DFT results

With r²SCAN, we obtain for La4GaSb (100) (space group C2/c) (4.1 Å film) an average distance from each atom to its closest neighbor of 3.020 angstrom, a slab thickness between the outermost nuclei of 2.765 angstrom and a smallest interatomic separation of 2.812 angstrom. Calculations on Sc6ReO12 (11-20) (space group R-3) (9.2 Å film) with HSE yield an average distance from each atom to its closest neighbor of 1.945 angstrom, a slab thickness between the outermost nuclei of 8.382 angstrom and a smallest interatomic separation of 1.760 angstrom. With r²SCAN, we obtain for La2Cu2O5 (100) (space group Pbam) (5.4 Å film) an average distance from each atom to its closest neighbor of 2.018 angstrom, a slab thickness between the outermost nuclei of 5.973 angstrom and a smallest interatomic separation of 1.897 angstrom. With r²SCAN, we obtain for VMo3 (010) (space group Immm) (6.5 Å film) an average distance from each atom to its closest neighbor of 2.632 angstrom, a slab thickness between the outermost nuclei of 4.316 angstrom and a smallest interatomic separation of 2.578 angstrom. Calculations on a sheet of ZrSn2Se6 (space group P-31m) (1 layer) with HSE06+D3 yield an average distance from each atom to its closest neighbor of 2.702 angstrom, an out-of-plane distance between the outermost atoms of 3.135 angstrom and an a-axis lattice constant of 6.615 angstrom. With r²SCAN, we obtain for Ni2AuCuSn4 (10-10) (space group P-3m1) (10.5 Å film) an average distance from each atom to its closest neighbor of 2.563 angstrom, a slab thickness between the outermost nuclei of 9.300 angstrom and a smallest interatomic separation of 2.508 angstrom. Calculations on BaSi2 (010) (space group C2/m) (6.3 Å film) with GGA-PBEsol yield an average distance from each atom to its closest neighbor of 2.629 angstrom, a slab thickness between the outermost nuclei of 4.848 angstrom and a smallest interatomic separation of 2.315 angstrom. Calculations on TlAt (001) (space group Fm-3m) (14.0 Å film) with HSE yield an average distance from each atom to its closest neighbor of 3.460 angstrom, a slab thickness between the outermost nuclei of 10.68 angstrom and a smallest interatomic separation of 3.440 angstrom.